DFT results

We ran the learned potential PET-MAD, at its own relaxed structure and not DFT's on AgPaTe3 in Cmcm and found that its mean atomic volume of the MLFF-optimized structure is 29.42 Å³ per atom, its MLFF-predicted E_form after MLFF relaxation is -0.809 eV atom⁻¹ and its ML-potential decomposition energy (negative if stable, all structures relaxed with the same potential) is 6 meV atom⁻¹.